DFT results

compound; symmetry; method; result
YHf₃N₄; Cmmm, No. 65; r2SCAN meta-GGA; calculated band-gap energy 0.00 eV
tetragonal AgInS₂; -; r2SCAN meta-GGA; "lattice contribution to the thermal conductivity along a at 300 K (Boltzmann transport, r2SCAN functional) 0.95 W/m·K; component of the lattice thermal conductivity tensor along b at 300 K (DFT-r2SCAN, BTE) 0.95 W/m·K; κL along c at 300 K (r2SCAN-BTE) 0.99 W/m·K; mean free path above which phonons carry half of the heat at 300 K (Boltzmann transport, r²SCAN) 17.9 nm; average LTC at 300 K excluding isotope scattering, from r2SCAN Boltzmann transport calculations 0.96 W/m·K; relative weight of four-phonon processes in the scattering of heat-conducting phonons at 300 K (r2SCAN Boltzmann transport) 37.2 %"